r2SCAN meta-GGA predicts that ZrTiSi₂O₈ (P1) (remark: doubtful: it includes the strain energy of another functional's geometry) has a mixing enthalpy with respect to C2 TiSiO₄ and C2 ZrSiO₄ of 3.687 meV per atom.